With rev-vdW-DF2, we obtain for a parallel bilayer of WS2 on MoS2 sliding from AbA BcB to AbA CaC stacking (sites labeled bottom to top, uppercase for anions and lowercase for cations, strained to the same lattice parameter) (remark: not checked against measurements) a lattice constant of 3.167 Å, a change in the electrostatic potential step (vacuum above minus below) of 122.9 mV and a switchable 2D polarization (half the magnitude of the change in the vertical dipole per area) of 0.544 pC/m.

Calculations on an isolated neutral P–As atom pair (lowest-lying state found, taken as positive with the positive pole at As) with scalar-relativistic r2SCAN yield a dipole moment (0.5 Å apart) of -2.57 D, a dipole moment (0.6 Å apart) of 0.10 D, a dipole moment (0.7 Å apart) of 1.32 D, a dipole moment (0.8 Å apart) of 1.12 D, a dipole moment (0.9 Å apart) of 0.78 D and a dipole moment (1 Å apart) of 0.44 D.

With HSE06, we obtain for an Al-site vacancy in α-alumina [No. 167] (charge +1, spin 1, about C1 symmetry, nucleus: O with 4 Al at 1.86 to 2.07 Å, 2.28 Å from the atom with the most spin) (remark: the state is in doubt) an isotropic ¹⁷O hyperfine coupling a of -18.2 MHz, an axial ¹⁷O hyperfine coupling b (A∥ = a + 2b) of -12.9 MHz, a quadrupole coupling eQVzz/h of ¹⁷O of 3.49 MHz, a field-gradient asymmetry η of 0.76, a net spin on the atom (in its Voronoi cell) of 0.149 electrons and a net s spin on the atom (in its PAW sphere) of 0.006 electrons.

Calculations on substitutional Al on the Sn site in cassiterite (tin dioxide) (charge 0, spin 1/2, about C2v symmetry, nucleus: Al with 6 O at 1.85 to 2.12 Å, part of the defect, 2.12 Å from the atom with the most spin) with PBEsol on HSE06 geometries yield a quadrupole coupling eQVzz/h of ²⁷Al of -2.72 MHz and a net spin on the atom (in its Voronoi cell) of -0.006 electrons.